Simulation summary

We ran DFT-PBEsol on orthorhombic Mn3Fe3Co2 (space group Pmm2, no. 25) (1 + 1 superlattice) and found that its mean Fe–neighbor distance (12 nearest neighbors) is 2.413 Å.
When monoclinic Co8FeAg (space group P2/m, no. 10) (1 + 1 superlattice) is calculated with DFT-PBEsol, the mean Fe–neighbor distance (12 nearest neighbors) is 2.548 Å and the mean Ag–neighbor distance (12 nearest neighbors) is 2.567 Å.
When orthorhombic MnFeIr4Co2 (space group Pmmm, no. 47) (1 + 1 superlattice) is calculated with DFT-PBEsol, the mean Fe–neighbor distance (12 nearest neighbors) is 2.597 Å.